rearranged OH-terminated amorphous SiO2 after adsorption of 0.7 HCl/nm², A = 1.45 nm² per surface cell by r²SCAN+rVV10 (remark: from a provisional projection; one patch of a glass that a learned potential made) -> mean ICOHP per Cl-H bond, added Cl with 1 H neighbors -7.62 eV, mean BO(Cl–H) by ICOBI, added Cl bonded to 1 H 0.82